BaMgAg₂Nb₂O₈ (P3̄) / HSE / calculated band gap: 4.0 eV